Calculations on hexagonal AlBNP (space group P-6m2) with hybrid DFT (HSE06) yield a computed largest energy gap near the Fermi level of 0.456 eV and a computed occupied-unoccupied gap of 0.456 eV.
Calculations on the Ga_{Al} defect (site 1 of 2) in trigonal ScAlN2 (scandium aluminum nitride) (space group P-3m1) (1 out of 12) with rev-vdW-DF2 yield a computed largest energy gap near the Fermi level of 0.322 eV and a computed occupied-unoccupied gap of 0.322 eV.
Calculations on the As_{S} defect (7-fold site) in hexagonal K6ZnS4 (potassium zinc sulfide) (space group P63mc) (6.25% As doping) with hybrid DFT (HSE06) (remark: doubtful) yield a computed largest energy gap near the Fermi level of 1.202 eV.
Calculations on a vanadium atom occupying a tungsten lattice site in tetragonal MoWO6 (molybdenum tungsten oxide) (space group P4/mmm) (1 out of 4) with DFT (r2SCAN) yield a computed largest energy gap near the Fermi level of 0.354 eV and a computed occupied-unoccupied gap of 0.000 eV.
Calculations on the La_{Ba} defect in tetragonal Ba2LiInO4 (barium lithium indium oxide) (space group P4/mmm) (25% La doping) with DFT (PBE) yield a computed largest energy gap near the Fermi level of 1.560 eV and a computed occupied-unoccupied gap of 0.000 eV.
Calculations on the neutral V_{Ga} defect (site 2 of 5) in monoclinic Ga5AlN6 (gallium aluminum nitride) (space group Cm) (36-atom host supercell) with PBE+D3(BJ) yield a computed largest energy gap near the Fermi level of 1.641 eV and a computed occupied-unoccupied gap of 0.226 eV.
Experiment gives undoped Al2Se3 (α, monoclinic, Cc) a band gap of 3.1 eV. With PBEsol+D3(BJ), we obtain for I substituting for Se (site 1 of 3) in Al2Se3 (space group Cc) (1 in 18) a computed largest energy gap near the Fermi level of 1.604 eV and a computed occupied-unoccupied gap of 0.000 eV.
Experiment gives SiO2 (quartz, P3121) a band gap of 9.0 eV (approximate). Calculations on β-cristobalite SiO2 (space group I-42d) with HSE06@PBE yield a computed largest energy gap near the Fermi level of 7.537 eV and a computed occupied-unoccupied gap of 7.537 eV.